First-principles data

HSE06 hybrid DFT gives Au2PtY [P4/mmm] (remark: without LO-TO splitting) an ω_max(Γ) of 159 1/cm.

DFT (PBEsol) gives AlGa3As3N [Pmm2] (on the lattice of Ga3AlP3N) (remark: without LO-TO splitting) an ω_max(Γ) of 549 1/cm.

DFT (PBEsol) gives AlInPAs [Pmm2] (+0.75% uniaxial strain along [001]) (remark: without LO-TO splitting) an ω_max(Γ) of 405 1/cm.

DFT (PBEsol) predicts that Ca2Al2O5 [Ima2] (remark: without LO-TO splitting) has an ω_max(Γ) of 805 1/cm.